Calculated properties

According to r²SCAN, C on O's site next to Sn on Hf's site in monoclinic HfO2 in P21/c (on the O site with 4 Hf neighbours at a mean 2.20 Å, net spin 1 μB at charge -1 and 0 μB at charge -2) (remark: one charge is never the lowest (negative U); such values missed their lab check) has an emission width at 0 K (electron capture at charge -1) of 0.49 eV.